{"compound": "lithium beryllium gallium selenide LiBe₂GaSe₄", "space_group": "Pmn2₁, #31", "method": "r2SCAN", "electronic part of the relative permittivity at the r²SCAN level": 5.62}
{"compound": "Cu2CdTiSe4", "space_group": "Pmn21", "method": "HSEsol", "magnetization M [Bohr magnetons per atom]": 0.00}